Formula, Symmetry, System, Theory, Remark, Result
BAl2P3, Immm, -, WC, -, density of states within about 0.2 eV of the Fermi level 0.388 states/eV per atom
La3AuIn2, "P4/mmm, tetragonal", -, HSE12, -, density of states within about 0.2 eV of the Fermi level 0.594 states/eV per atom
Mg2Y2LuIn, "P-3m1, trigonal", +0.75% biaxial strain parallel to (0001), r2SCAN, -, "density of states within about 0.2 eV of the Fermi level 0.723 states/eV per atom; energy relative to the unstrained cell 1.331 meV/atom; mean in-plane stress, positive in tension 1.035 GPa"
Au5InGe, "P4/mmm, tetragonal", -, mBEEF, -, density of states within about 0.2 eV of the Fermi level 0.324 states/eV per atom
AgCu, "P63/mmc, hexagonal", -, r2SCAN, -, density of states within about 0.2 eV of the Fermi level 0.266 states/eV per atom; mean Fermi velocity 8.514 10⁵ m/s
Mn2FeGe, "P4/mmm, tetragonal", -, PBEsol+SOC, -, "density of states within about 0.2 eV of the Fermi level 0.645 states/eV per atom; largest spin moment on one atom 2.010 μB; largest orbital moment on one atom, in size 0.049 μB"
TaWMo2As4, "Pmm2, orthorhombic", -, r2SCAN+D3(BJ)-ATM, -, density of states within about 0.2 eV of the Fermi level 0.483 states/eV per atom
ScRhPt2, "P4/mmm, tetragonal", uniaxial strain ε = -1% along [100], HISS, -, "density of states within about 0.2 eV of the Fermi level 0.528 states/eV per atom; mean Fermi velocity 6.183 10⁵ m/s; energy relative to the unstrained cell 1.035 meV/atom; uniaxial stress, positive in tension -2.352 GPa"
WZrS2Se2, "P3m1, trigonal", -, r2SCAN+rVV10, -, density of states within about 0.2 eV of the Fermi level 0.275 states/eV per atom
Mg4IrPtAl2, "P-6m2, hexagonal", -, r2SCAN, -, density of states within about 0.2 eV of the Fermi level 0.415 states/eV per atom
Pt3SSe2Te3, P3m1, "+3% uniaxial strain along [1-100], other dimensions held", HSE06+D3(BJ), -, "density of states within about 0.2 eV of the Fermi level 0.246 states/eV per atom; energy relative to the unstrained cell 12.39 meV/atom; uniaxial stress, positive in tension 6.055 GPa"
Ba2Hg, "I4/mmm, tetragonal", -, r2SCAN+SOC, -, density of states within about 0.2 eV of the Fermi level 0.951 states/eV per atom; mean Fermi velocity 4.148 10⁵ m/s
CdHfAs2, "R-3m, rhombohedral", -, PBEsol, -, density of states within about 0.2 eV of the Fermi level 0.285 states/eV per atom; mean Fermi velocity 5.567 10⁵ m/s
Sr2NiP, "Amm2, orthorhombic", fixed Ca2NiP cell, LDA, -, density of states within about 0.2 eV of the Fermi level 0.642 states/eV per atom; mean Fermi velocity 2.727 10⁵ m/s
TiNiSi4, "P4/mmm, tetragonal", +1.6% biaxial strain parallel to (100), HSE06, -, density of states within about 0.2 eV of the Fermi level 0.289 states/eV per atom
HfPt2, I4/mmm, -, BLYP, -, density of states within about 0.2 eV of the Fermi level 0.509 states/eV per atom; mean Fermi velocity 4.411 10⁵ m/s
Au3SF2, "Immm, orthorhombic", uniaxial strain ε = +1.6% along [100], vdW-DF3-opt1, -, "density of states within about 0.2 eV of the Fermi level 0.251 states/eV per atom; energy relative to the unstrained cell 0.836 meV/atom; uniaxial stress, positive in tension 1.083 GPa"
Y2AsO2, "I4/mmm, tetragonal", -, WC, -, density of states within about 0.2 eV of the Fermi level 0.156 states/eV per atom
Ba2RuZnO6, "Fm-3m, cubic", uniaxial strain ε = +1% along [111], PBEsol, not the ground state, "density of states within about 0.2 eV of the Fermi level 0.518 states/eV per atom; spin polarisation near the Fermi level 87.16 %; largest spin moment on one atom 1.026 μB; energy relative to the unstrained cell 0.776 meV/atom; uniaxial stress, positive in tension 1.928 GPa"
WNiGa, "P-62m, hexagonal", -, HSE06, -, density of states within about 0.2 eV of the Fermi level 0.666 states/eV per atom
PtSi, "C2/m, monoclinic", -, vdW-DF3-opt2, -, density of states within about 0.2 eV of the Fermi level 0.299 states/eV per atom; mean Fermi velocity 10.62 10⁵ m/s
InN, "P-6m2, hexagonal", -, HSE06, -, density of states within about 0.2 eV of the Fermi level 0.055 states/eV per atom
TaNbMo6, P4/mmm, +1% biaxial strain in the (100) plane, r2SCAN, -, "density of states within about 0.2 eV of the Fermi level 0.470 states/eV per atom; energy relative to the unstrained cell 3.834 meV/atom; mean in-plane stress, positive in tension 3.857 GPa"
TaCuGe2, "P4/nmm, tetragonal", -, optB88-vdW, -, density of states within about 0.2 eV of the Fermi level 0.265 states/eV per atom
VWIrPt, Pmmm, -, HSE06, -, density of states within about 0.2 eV of the Fermi level 0.349 states/eV per atom; mean Fermi velocity 7.585 10⁵ m/s; shear modulus (Hill average) 188.3 GPa; Young's modulus (Hill average) 473.8 GPa; Poisson's ratio (Hill average) 0.258; longitudinal speed of sound in a polycrystal 5.647 km/s
ordered Ta0.5Nb1.5Se, "P4mm, tetragonal", -1.5% biaxial strain parallel to (001), HSE12s+SOC, -, density of states within about 0.2 eV of the Fermi level 0.536 states/eV per atom
Si5C, P3m1, -, LDA, -, density of states within about 0.2 eV of the Fermi level 0.117 states/eV per atom
Hf2Ge, I4/mcm, +0.5% uniaxial strain along [110], r2SCAN, -, "density of states within about 0.2 eV of the Fermi level 0.322 states/eV per atom; energy relative to the unstrained cell 0.326 meV/atom; uniaxial stress, positive in tension 1.103 GPa"
YZrSb2, "R-3m, rhombohedral", -, optB88-vdW, -, density of states within about 0.2 eV of the Fermi level 0.564 states/eV per atom; mean Fermi velocity 4.591 10⁵ m/s
A15 Ta3Sn, -, -, HSE06, "doubtful: the k-mesh, or the interpolation on it, may be too coarse", density of states within about 0.2 eV of the Fermi level 0.816 states/eV per atom
Ta2Nb5, "R-3m, rhombohedral", -, r2SCAN+SOC, -, density of states within about 0.2 eV of the Fermi level 1.355 states/eV per atom
ordered Sn0.375Ge0.625, "Pmm2, orthorhombic", -, OFR2, -, density of states within about 0.2 eV of the Fermi level 0.053 states/eV per atom